DFT results

tetragonal PdMoHf2 [P4/mmm] by r²SCAN => formation enthalpy -0.45 eV/atom
tetragonal Al5Co [I4/mcm] by WC (remark: doubtful: it includes the strain energy of another functional's geometry) => formation enthalpy -0.27 eV/atom
monoclinic VW2C2Si [Cm] by r²SCAN+D3(BJ) => formation enthalpy 0.07 eV/atom
Mg2Cd4ZnSe7 [R3m] by vdW-DF-C09 (remark: doubtful: it includes the strain energy of another functional's geometry) => formation enthalpy -0.76 eV/atom
trigonal Mo2VSiC4 [P3m1] by SevenNet-l3i5 (machine-learned potential) (remark: doubtful: it relaxed to a cell whose proportions differ from the given one's by over 8%) => formation enthalpy 0.23 eV/atom
tetragonal In2Pb2O5 [P4/mmm] by AM05 => formation enthalpy -1.12 eV/atom
monoclinic BeBaGeO4 [Cm] by r²SCAN => formation enthalpy -2.66 eV/atom
B2AsP [Cm] by MS-B86bl => formation enthalpy -0.26 eV/atom